formula	symmetry	system	theory	remark	calculated Eg [eV]	measured
tetragonal Cu₂MnSiS₄ (100)	I4̄2m, #121	film 7.9 angstroms in thickness	r²SCAN	-	0.22	-
trigonal CaPb₂Te₃ (112̄0)	P3̄m1, #164	film 11.3 angstroms in thickness	HISS	-	1.39	-
orthorhombic BaMgAg (001)	Pnma, #62	film 9.0 angstroms in thickness	HSE12s	-	0.00	-
MgCu2Zn6	C2/m	-	HSE06	-	0.00	-
orthorhombic YGa₃N₄	Pmm2, #25	-	HSE06	-	2.55	-
trigonal BaBi₂O₆ (101̄1)	P3̄1m, #162	film 14.8 angstroms in thickness	HSE06	-	2.72	bulk BaBi2O6 (P-31m): optical gap 2.6 eV (diffuse reflectance)
Hf3Ni2Si2Ge2	Cm	-	TM	-	0.00	-
cubic AlAs (110)	-	film 12.1 angstroms in thickness	PBEsol	-	0.91	bulk AlAs (F-43m): band gap 2.16 eV (298 K)
monoclinic PtNi₃	C2/m, #12	-	PBEsol+DMFT	-	0.00	-
AcAt₃	-	slab model of the (0001) surface, ~12 Å thick, outermost At replaced by Br	sX-LDA	-	2.78	-
orthorhombic Ag₂SnSe₃ (010)	Cmc2₁, #36	film 11.0 angstroms in thickness	r²SCAN	-	0.87	bulk Ag2SnSe3 (phase not stated): band gap 0.84 eV (77 K, photoelectric measurements)
rhombohedral InAlAsSb	R3m, #160	-	HSE06	-	0.34	-
In4Al2AsSb5	C2	-	r2SCANh	-	0.99	-
MnHgTe2	R-3m	-	r²SCAN	-	0.00	-
monoclinic Co₂Cu₅ (001)	C2/m, #12	film 7.6 angstroms in thickness	HSE12s	-	0.00	-
tetragonal Sc₃PdGa₂ (101)	P4/mmm, #123	film 6.3 angstroms in thickness	HISS	-	0.00	-
monoclinic Ti₈C₃N₂ (110)	C2/m, #12	film 10.2 angstroms in thickness	HSE06	-	0.00	-
tetragonal Ru₂Ir₃Zn (110)	P4/mmm, #123	film 7.6 angstroms in thickness	HSEsol	-	0.00	-
CdSnO2	P21/m	(100) surface, 11.9 Å film	r2SCAN+D3(BJ)-ATM	-	1.33	-
tetragonal YScTe (100)	P4/nmm, #129	film 12.6 angstroms in thickness	PBEsol	-	0.00	-
orthorhombic HfZr₅GaSb₂	Amm2, #38	-	HSE12	-	0.00	-
monoclinic ordered AlAs₀.₄Sb₀.₆ (010)	Cm, #8	film 4.2 angstroms in thickness	HSE12s	-	2.16	-
trigonal TiMn₂O₆ (101̄0)	P3̄1m, #162	film 16.5 angstroms in thickness	HSE06	not the ground state	1.64	-
orthorhombic NiSn₄Sb₅	Fmmm, #69	-	r2SCAN+rVV10	-	0.00	-